Pb4S2SeTe [R3m, #160], R3m ordering, 10% unlike pairs | r²SCAN | effective mass of electrons 0.24 mₑ
CuLaBaS2Se [Cmcm, #63] | r²SCAN | effective mass of electrons 0.71 mₑ
Ga2TeS [R3m, #160] | PBEsol+D3 | effective mass of electrons 0.14 mₑ
NbTlNa2O4 [I-42m, #121] | optB86b-vdW | effective mass of electrons 0.67 mₑ
GaAl6ScP8 [P3m1, #156] | HSE | effective mass of electrons 2.39 mₑ
Al2SrS4 [I422, #97] | r²SCAN | effective mass of electrons 0.59 mₑ
Al2TeO6 [P-31m, #162] | r²SCAN | effective mass of electrons 0.35 mₑ
GaAl5P5As [P3m1], -3.6% biaxial strain in the (0001) plane, other dimensions held | HSE | effective mass of electrons 0.31 mₑ
VSc2PO8 [I-4m2, #119], under an applied pressure of 1.5 GPa | AM05 | effective mass of electrons 1.46 mₑ
vacancy-ordered double perovskite PtRb2Cl6 | DFT-LDA | effective mass of electrons 0.69 mₑ
Mg4RbSb3 [P4/mmm, #123], +0.5% axial strain in the [001] direction | r²SCAN+D4 | effective mass of electrons 0.37 mₑ
BSiSbN4 [R3, #146] | DFT-LDA | effective mass of electrons 1.11 mₑ
cubic double perovskite NbAlSr2O6, +3% biaxial strain in (001), no Poisson relaxation | GGA-PBEsol (remark: doubtful) | effective mass of electrons 0.95 mₑ
PbMg3SrN4 [Cm, #8], uniaxial strain ∥ [001]: +3%, transverse dimensions constant | r²SCAN | effective mass of electrons 0.16 mₑ
H3Se2 [P1], at 3 GPa | HSE06+D3 | effective mass of electrons 0.34 mₑ
TiHf2SiO8 [Cmm2, #35] | GGA-PBEsol (remark: doubtful) | effective mass of electrons 1.37 mₑ
C6H14P4O4Te2 [P-1, #2] | r²SCAN+D3(BJ) | effective mass of electrons 0.75 mₑ
MgCd4S3Te2 [Cm, #8] | r²SCAN | effective mass of electrons 0.15 mₑ
GaAgTe2 [I-42d, #122] | r²SCAN | effective mass of electrons 0.08 mₑ
Ba2CdPBi [Cmc2_1, #36] | GGA-PBEsol (remark: doubtful: the gap is so narrow that the bands may be inverted) | effective mass of electrons 0.09 mₑ
Ca2B2SiO7 [P-42_1m, #113] | GGA-PBEsol | effective mass of electrons 0.56 mₑ
SnCs2Cl2At2 [I4/mmm, #139], under an applied pressure of 0.5 GPa | SCAN | effective mass of electrons 0.28 mₑ
IrKS2 [P-3m1, #164] | GGA-PBEsol | effective mass of electrons 0.43 mₑ
perovskite InBiO3 [Pna2_1, #33], uniaxial strain ∥ [010]: +1.6%, transverse dimensions constant | r²SCAN (remark: doubtful) | effective mass of electrons 0.93 mₑ